Computed values

We ran r²SCAN on GeSn₅ (No. 68) and found that its theoretical density is 5.42 g cm⁻³, its ΔE vs. competing phases is 49 meV per atom and its atomization energy per atom is 3.31 eV atom⁻¹.

When Li₇Pb₂ (No. 164) is calculated with r²SCAN, the theoretical density is 4.63 g cm⁻³, the ΔE vs. competing phases is -7 meV per atom, the atomization energy per atom is 2.23 eV atom⁻¹ and the density of states at the Fermi level is 0.22 per eV per atom. Measurements on Li7Pb2 (hexagonal, P321) find a density of 4.59 g/cm³ (X-ray density, X-ray diffraction).

We ran r²SCAN on AcHO (No. 129) and found that its theoretical density is 7.46 g cm⁻³, its ΔE vs. competing phases is 41 meV per atom and its atomization energy per atom is 5.22 eV atom⁻¹.

When Cd₂O₆PbTi (No. 146) is calculated with r²SCAN, the theoretical density is 7.42 g cm⁻³, the ΔE vs. competing phases is 33 meV per atom and the atomization energy per atom is 4.47 eV atom⁻¹.

When Cs₄S₃Te₃ (No. 11) is calculated with r2SCAN+rVV10, the theoretical density is 4.48 g cm⁻³, the ΔE vs. competing phases is 24 meV per atom and the atomization energy per atom is 2.97 eV atom⁻¹.

We ran r²SCAN on Ge₃PdSc₂ (No. 194) and found that its theoretical density is 6.30 g cm⁻³, its ΔE vs. competing phases is 111 meV per atom, its atomization energy per atom is 4.65 eV atom⁻¹ and its density of states at the Fermi level is 0.31 per eV per atom.

We ran rev-vdW-DF2 on ScZr2N2S2 (R-3m) and found that its theoretical density is 4.85 g cm⁻³, its ΔE vs. competing phases is 73 meV per atom and its density of states at the Fermi level is 0.29 per eV per atom.

When Nb₃O₁₂Sr₄Ti (No. 229) is calculated with r²SCAN, the theoretical density is 5.61 g cm⁻³, the ΔE vs. competing phases is 4 meV per atom, the atomization energy per atom is 6.45 eV atom⁻¹ and the density of states at the Fermi level is 0.23 per eV per atom.